DFT results

Calculations on neutral Se on the Sb site (site 1 of 2) in Sb$_{2}$SnSe$_{5}$ in No. 1 (32-atom supercell) with r²SCAN yield a calculated largest gap near E$_{F}$ of 1.145 eV and a calculated HOMO-LUMO gap of 0.000 eV.